DFT (PBEsol) run on Zn4SSeTe2 (#160) finished: formation energy = -0.52 eV/atom
DFT (PBEsol) run on Mn2Co3Al (Cmmm), +1.5% biaxial strain in the (100) plane finished: electronic DOS in a window of about ±0.2 eV centered on the Fermi energy = 0.451 states/eV per atom, DOS spin polarization near EF = 86.70 %, largest on-site spin moment = 2.658 μ_B, ΔE vs. the undeformed cell = 6.647 meV per atom, average in-plane stress (σxx + σyy)/2 (tensile > 0) = 6.198 GPa
HSE06+D3(BJ) run on ZnSiN2 (#160) finished: computed bandgap = 2.09 eV
DFT (PBEsol) run on LaTi2CoIr (#63) finished: lowest q = 0 optical phonon frequency ν_opt (minus sign if imaginary) = 78.62 cm⁻¹